Simulation summary

DFT-r2SCAN run on Ag₃NbSe₄ (Ima2) finished: density of states N(E) averaged over approximately EF ± 0.4 eV = 0.291 states/eV per atom
DFT-PBEsol run on Ta₂NbTiN₄ (P3m1), biaxial ε∥ = -0.5%, (0001) plane finished: density of states N(E) averaged over approximately EF ± 0.4 eV = 0.300 states/eV per atom, elastic strain energy = 1.146 meV per atom, mean in-plane stress (negative in compression) = -3.839 GPa
DFT-PBE run on NbPCl (P-6m2), at a pressure of 6 GPa finished: density of states N(E) averaged over approximately EF ± 0.4 eV = 0.588 states/eV per atom
DFT-PBE run on Fe3PtPd4Ni4 (Pmm2), +0.75% shear strain between [100] and [010] finished: density of states N(E) averaged over approximately EF ± 0.4 eV = 0.951 states/eV per atom, spin polarization near the Fermi level = -58.36 %, maximum spin magnetic moment on a single atom = 3.201 μ_B, elastic strain energy = 0.236 meV per atom, shearing stress = 0.782 GPa
DFT-PBE run on Ti₃PtSi₄ (P2₁/m), ε = +2.4% along [100], all other strain components zero finished: density of states N(E) averaged over approximately EF ± 0.4 eV = 0.537 states/eV per atom, elastic strain energy = 4.076 meV per atom, σ (uniaxial, tension positive) = 3.766 GPa
DFT-PBE run on ordered Fe₂Sb₀.₅P₀.₅ (P4mm) finished: density of states N(E) averaged over approximately EF ± 0.4 eV = 0.947 states/eV per atom, maximum spin magnetic moment on a single atom = 2.474 μ_B
DFT-PBE run on Ta₂NbN₃ (Pmc2₁), biaxial ε∥ = +1%, (100) plane finished: density of states N(E) averaged over approximately EF ± 0.4 eV = 0.125 states/eV per atom, elastic strain energy = 4.453 meV per atom, mean in-plane stress (negative in compression) = 6.309 GPa
PBE+D3(BJ) run on WNbS₃Te (P-6m2), under uniaxial strain of -1.6% in the [11-20] direction finished: density of states N(E) averaged over approximately EF ± 0.4 eV = 0.384 states/eV per atom, elastic strain energy = 2.623 meV per atom, σ (uniaxial, tension positive) = -2.630 GPa
DFT (LDA) run on Pt2Re2SeTe7 (P3m1) finished: density of states N(E) averaged over approximately EF ± 0.4 eV = 0.603 states/eV per atom
DFT-r2SCAN run on Fe₅CoSe₆ (P-3m1), ε = +1.5% along [11-20], all other strain components zero (remark: doubtful: the cells may be in different spin or electronic states, so their differences needn't come from the stated change) finished: density of states N(E) averaged over approximately EF ± 0.4 eV = 0.922 states/eV per atom, spin polarization near the Fermi level = -34.67 %, maximum spin magnetic moment on a single atom = 3.030 μ_B
SCAN run on ordered NiSi₀.₂₅Ge₀.₇₅ (Pmn2₁), under uniaxial strain of -1.5% in the [001] direction finished: density of states N(E) averaged over approximately EF ± 0.4 eV = 0.282 states/eV per atom
DFT-PBEsol run on Ti₃NbN₄ (R-3m), biaxial ε∥ = +1.5%, (0001) plane finished: density of states N(E) averaged over approximately EF ± 0.4 eV = 0.428 states/eV per atom, elastic strain energy = 7.112 meV per atom, mean in-plane stress (negative in compression) = 7.729 GPa
PBE+D3(BJ) run on WTe₂ (tungsten(IV) telluride) (Pmn2₁), under uniaxial strain of -2% in the [010] direction finished: density of states N(E) averaged over approximately EF ± 0.4 eV = 0.267 states/eV per atom, elastic strain energy = 4.789 meV per atom, σ (uniaxial, tension positive) = -3.006 GPa
DFT-r2SCAN run on Fe₃CoPd₄Ni₄ (Pmm2) finished: density of states N(E) averaged over approximately EF ± 0.4 eV = 0.594 states/eV per atom, spin polarization near the Fermi level = -56.32 %, maximum spin magnetic moment on a single atom = 3.408 μ_B
MS2 run on W3ReO12 (Cm), at 5 GPa finished: density of states N(E) averaged over approximately EF ± 0.4 eV = 0.115 states/eV per atom
DFT (LDA) run on TaGeC₂ (P6₃mc) finished: density of states N(E) averaged over approximately EF ± 0.4 eV = 0.301 states/eV per atom
DFT-r2SCAN run on LiMg₂O₄ (Imma) finished: density of states N(E) averaged over approximately EF ± 0.4 eV = 0.629 states/eV per atom
DFT-PBE run on Li2CuS2 (I-4) (remark: doubtful) finished: density of states N(E) averaged over approximately EF ± 0.4 eV = 0.589 states/eV per atom
r2SCAN+SOC run on W₅Mo₂C₇ (Cm) finished: density of states N(E) averaged over approximately EF ± 0.4 eV = 0.158 states/eV per atom
DFT-r2SCAN run on Bi (P63/mmc) finished: density of states N(E) averaged over approximately EF ± 0.4 eV = 0.609 states/eV per atom, total-energy difference E − E_R-3m = 252.3 meV per atom
DFT-PBEsol run on Y2Ni8GaAl (Cmmm), +0.5% biaxial strain in the (010) plane finished: density of states N(E) averaged over approximately EF ± 0.4 eV = 0.668 states/eV per atom, elastic strain energy = 0.618 meV per atom, mean in-plane stress (negative in compression) = 1.415 GPa
GFN1-xTB (tight binding) run on Nb₃MoS₇Se (P3m1), biaxial ε∥ = +1.5%, (0001) plane finished: density of states N(E) averaged over approximately EF ± 0.4 eV = 0.748 states/eV per atom, elastic strain energy = 3.740 meV per atom, mean in-plane stress (negative in compression) = 2.094 GPa
DFT-PBEsol run on VTaC₂ (P-6), biaxial ε∥ = +1.2%, (11-20) plane (remark: doubtful: the average over energy may be far from the value at the Fermi level itself, and can even change the other way) finished: density of states N(E) averaged over approximately EF ± 0.4 eV = 0.513 states/eV per atom
rev-vdW-DF2 run on Ta₃Nb₃C₂B₄ (P-3m1) finished: density of states N(E) averaged over approximately EF ± 0.4 eV = 0.323 states/eV per atom
DFT-PBE run on YNi₂Al₃ (P6/mmm) (remark: doubtful: the average over energy may be far from the value at the Fermi level itself, and can even change the other way) finished: density of states N(E) averaged over approximately EF ± 0.4 eV = 0.477 states/eV per atom
DFT-PBE run on delta-MoN (P63mc), +0.5% biaxial strain in the (0001) plane finished: density of states N(E) averaged over approximately EF ± 0.4 eV = 0.406 states/eV per atom, elastic strain energy = 0.912 meV per atom, mean in-plane stress (negative in compression) = 2.821 GPa
RPBE run on VSiC₂ (P3m1) finished: density of states N(E) averaged over approximately EF ± 0.4 eV = 0.416 states/eV per atom, spin polarization near the Fermi level = 18.86 %, maximum spin magnetic moment on a single atom = 0.631 μ_B
rev-vdW-DF2 run on Sn2ZnO3 (Cmme) finished: density of states N(E) averaged over approximately EF ± 0.4 eV = 0.047 states/eV per atom
optB88-vdW run on MoSn₄S₁₀ (P-3m1), at a pressure of 6 GPa (remark: doubtful: the average over energy may be far from the value at the Fermi level itself, and can even change the other way) finished: density of states N(E) averaged over approximately EF ± 0.4 eV = 0.195 states/eV per atom
optB88-vdW run on ordered ReS₁.₅Se₀.₅ (P-3m1) finished: density of states N(E) averaged over approximately EF ± 0.4 eV = 0.745 states/eV per atom
DFT-r2SCAN run on Sr₃Zr₂NbO₉ (P-3m1), under uniaxial strain of +2.25% in the [11-20] direction finished: density of states N(E) averaged over approximately EF ± 0.4 eV = 0.202 states/eV per atom, elastic strain energy = 3.807 meV per atom, σ (uniaxial, tension positive) = 4.435 GPa
optB88-vdW run on TiMoN₂ (P-6), biaxial ε∥ = +3%, (0001) plane finished: density of states N(E) averaged over approximately EF ± 0.4 eV = 0.202 states/eV per atom